Computed values

Crystal	Symmetry	Case	Method	Specific surface energy [J/m²]
(150)-oriented Hf2Zn3 surface	Cmcm, no. 63	-	r²SCAN	1.77
(111)-oriented dinickel boride surface	I4/mcm, no. 140	nonmagnetic calculation	r²SCAN	2.59
(211)-oriented chalcopyrite silver gallium ditelluride surface	-	-	r²SCAN	0.37
(215)-oriented Fe4Pt surface	I4/mmm, no. 139	-	r²SCAN	2.37